Simulation summary

Formula; Space group; System; Theory; Incompressibility [GPa]
tetragonal NbTaS; P4mm; superlattice with a 1 + 1 repeat; rVV10; 85
tetragonal NiCuU2P4; P-4m2; superlattice with a 1 + 1 repeat; PET-OMat-S (machine-learned potential); 129
orthorhombic CoPt2W; Cmcm; -; SevenNet-l3i5 (machine-learned potential); 248
orthorhombic SnAu3; Imm2; -; PET-MAD-S 1.6 (machine-learned potential); 93